[r2SCAN] Sc8SnSb5 (I-4): electronic DOS in a window of about ±0.4 eV centered on the Fermi energy = 0.922 states/eV per atom
[r2SCAN] InAu₁₂Pd₃ (P4/mmm, No. 123), Zn_{Pd} (site 1 of 2), on 1 of 6 sublattice sites: electronic DOS in a window of about ±0.4 eV centered on the Fermi energy = 0.319 states/eV per atom
[PBEsol] A15 Nb₃Ge: electronic DOS in a window of about ±0.4 eV centered on the Fermi energy = 1.112 states/eV per atom
[LDA] Al₂PtIrMg₄ (P-6m2, No. 187), Pd_{Pt}, on 1 of 4 sublattice sites: electronic DOS in a window of about ±0.4 eV centered on the Fermi energy = 0.445 states/eV per atom
[vdW-DF2] Ga₄YLa₃ (P4/mmm, No. 123): electronic DOS in a window of about ±0.4 eV centered on the Fermi energy = 0.708 states/eV per atom
[PBEsol] AlZr₂Sc (P4/mmm, No. 123), Nᵢ⁰, periodic cell with 32 atoms: electronic DOS in a window of about ±0.4 eV centered on the Fermi energy = 0.888 states/eV per atom
[PBEsol] InCuAu (I4mm, No. 107): electronic DOS in a window of about ±0.4 eV centered on the Fermi energy = 0.306 states/eV per atom
[PBEsol] MgHfPt2Bi2 (I-42d): electronic DOS in a window of about ±0.4 eV centered on the Fermi energy = 0.143 states/eV per atom, G_Hill = 40.28 GPa, polycrystalline Young's modulus (Hill) = 107.5 GPa, c11 = 158.0 GPa, c12 = 83.87 GPa, c13 = 81.62 GPa
[PBEsol] Fe₂CrV (F-43m, No. 216), Nb_{Cr}, on 1 of 8 sublattice sites: electronic DOS in a window of about ±0.4 eV centered on the Fermi energy = 1.049 states/eV per atom, spin polarisation of the electronic states near the Fermi level = 21.74 %, net spin magnetisation per cell = 23.61 μB, largest single-site spin moment (m_max) = 1.827 μB
[PBEsol] Sn₄ZnRu (I4/mcm, No. 140), Ru_{Zn}⁰, periodic cell with 24 atoms: electronic DOS in a window of about ±0.4 eV centered on the Fermi energy = 0.352 states/eV per atom
[mBEEF] Ru2IrRhCo (C2/c): electronic DOS in a window of about ±0.4 eV centered on the Fermi energy = 0.955 states/eV per atom, spin polarisation of the electronic states near the Fermi level = -4.13 %, largest single-site spin moment (m_max) = 1.626 μB
[optPBE-vdW] VMoCu10 (C2/m) (remark: doubtful): electronic DOS in a window of about ±0.4 eV centered on the Fermi energy = 0.786 states/eV per atom, spin polarisation of the electronic states near the Fermi level = 14.86 %, largest single-site spin moment (m_max) = 1.881 μB
[HSE06] Pd2Au7CuSn6 (Pm), Ag substituting for Au (site 5 of 7), 14.3% Ag (remark: doubtful: the cells may differ in a second way, such as a distortion that only some of them made, so their differences needn't come from the stated change): electronic DOS in a window of about ±0.4 eV centered on the Fermi energy = 0.297 states/eV per atom
[r2SCAN] SnGaAu₄Sb₂ (I4/mmm, No. 139), V_{Sb}⁰, periodic cell with 32 atoms: electronic DOS in a window of about ±0.4 eV centered on the Fermi energy = 0.422 states/eV per atom
[rev-vdW-DF2] ScTaS4 (P2/m): electronic DOS in a window of about ±0.4 eV centered on the Fermi energy = 0.115 states/eV per atom
[r2SCAN] RhY₂Si₂ (C2/m, No. 12): electronic DOS in a window of about ±0.4 eV centered on the Fermi energy = 0.587 states/eV per atom